First-principles data

With r²SCAN+SOC, we obtain for Zn₃Pt (100) [I4/mmm, #139] (3.7 Å film) (remark: doubtful) a density of electronic states g(E) within roughly 0.2 eV on either side of the Fermi level of 0.325 states/eV per atom.

Calculations on SnAuCa₄N₂ (010) [Amm2, #38] (3.5 Å film) with HSEsol (remark: doubtful: the cells may differ in a second way, such as a distortion that only some of them made, so their differences needn't come from the stated change) yield a density of electronic states g(E) within roughly 0.2 eV on either side of the Fermi level of 0.268 states/eV per atom.

With PBEsol, we obtain for CuIrO₄ (110) [I4₁md, #109] (4.4 Å film) a density of electronic states g(E) within roughly 0.2 eV on either side of the Fermi level of 1.123 states/eV per atom.

Calculations on Au₃BaSi (100) [I4mm, #107] (4.7 Å film) with PBEsol yield a density of electronic states g(E) within roughly 0.2 eV on either side of the Fermi level of 0.581 states/eV per atom.

Calculations on a (101̄0) slab of ReBe₂ (about 11 Å thick) with LDA yield a density of electronic states g(E) within roughly 0.2 eV on either side of the Fermi level of 0.471 states/eV per atom.

Calculations on CoNbGe (001) [Pnma, #62] (10.6 Å film) with HSE06 yield a density of electronic states g(E) within roughly 0.2 eV on either side of the Fermi level of 0.396 states/eV per atom.

With r2SCAN, we obtain for CuPt₄ [R3̄m, #166] a density of electronic states g(E) within roughly 0.2 eV on either side of the Fermi level of 1.231 states/eV per atom.

Calculations on RuMo (100) [C2, #5] (3.5 Å film) with PBEsol yield a density of electronic states g(E) within roughly 0.2 eV on either side of the Fermi level of 1.108 states/eV per atom.

Calculations on AlAuNiHf (101̄0) [P3̄m1, #164] (7.3 Å film) with PBEsol yield a density of electronic states g(E) within roughly 0.2 eV on either side of the Fermi level of 0.668 states/eV per atom.

With LDA, we obtain for Fe4Pt4Ni [I4/mmm] a density of electronic states g(E) within roughly 0.2 eV on either side of the Fermi level of 1.084 states/eV per atom, a spin polarisation near the Fermi level of -49.18 % and a maximum spin magnetic moment on a single atom of 2.818 μ_B.

Calculations on the (010) surface of La2IrPd [Amm2] (3.9 Å film) with optB88-vdW yield a density of electronic states g(E) within roughly 0.2 eV on either side of the Fermi level of 0.761 states/eV per atom.

Calculations on the (10-11) surface of TiNi6Ge6 [P6/mmm] (11.3 Å film) with LDA yield a density of electronic states g(E) within roughly 0.2 eV on either side of the Fermi level of 0.801 states/eV per atom and a maximum spin magnetic moment on a single atom of 0.000 μ_B.

With r²SCAN+SOC, we obtain for the (010) surface of HfPd6Zn5 [Cmmm] (6.0 Å film) a density of electronic states g(E) within roughly 0.2 eV on either side of the Fermi level of 0.584 states/eV per atom.

With r²SCAN+SOC, we obtain for Pt₂BaAs₂ (100) [I4/mmm, #139] (8.9 Å film) (remark: doubtful) a density of electronic states g(E) within roughly 0.2 eV on either side of the Fermi level of 0.303 states/eV per atom.

Calculations on the (010) surface of Ti3Sn [Cmcm] (10.4 Å film) with rev-vdW-DF2 yield a density of electronic states g(E) within roughly 0.2 eV on either side of the Fermi level of 1.416 states/eV per atom.

Calculations on AuCaSr₂ (010) [Pnma, #62] (10.3 Å film) with MS-PBEl yield a density of electronic states g(E) within roughly 0.2 eV on either side of the Fermi level of 0.885 states/eV per atom.